First-principles data

At the r2SCAN level, the Co-Cl pair (Co on Cu's site and Cl on Cu's site) in cubic Cu (#225) (supercell of 108 sites, pair distance 3.60 Å, ideal sites 3.57 Å apart, 4 shared host neighbours) shows a V_rel(pair) − ΣV_rel(isolated defects) of 0.1 Å³, a largest shift in position of any host atom of 0.09 Å, a net Bader charge of cobalt of 0.18 e, a minimum Co-Cu distance of 2.52 Å, a distance of the cobalt atom from its nominal lattice position of 0.02 Å and a net Bader charge of chlorine of -0.60 e.
According to r2SCAN, the Cu-N pair (Cu on Mo's site and interstitial N) in Mo (Im-3m) (108-site supercell, 2.49 Å apart, sharing 2 host neighbours, N beside 5 Mo) has a V_rel(pair) − ΣV_rel(isolated defects) of 1.0 Å³, a largest shift in position of any host atom of 0.33 Å, a net Bader charge of copper of -0.26 e, a minimum Cu-Mo distance of 2.67 Å, a distance of the copper atom from its nominal lattice position of 0.10 Å and a net Bader charge of nitrogen of -1.45 e.
At the r2SCAN level, the Al-S pair (Al on Ru's site and S on Ru's site) in hexagonal Ru (#194) (supercell of 96 sites, pair distance 3.02 Å, ideal sites 2.65 Å apart, 2 shared host neighbours) shows a V_rel(pair) − ΣV_rel(isolated defects) of 0.1 Å³, a largest shift in position of any host atom of 0.07 Å, a net Bader charge of aluminum of 1.94 e, a minimum Al-Ru distance of 2.65 Å, a distance of the aluminum atom from its nominal lattice position of 0.04 Å and a net Bader charge of sulfur of -0.56 e.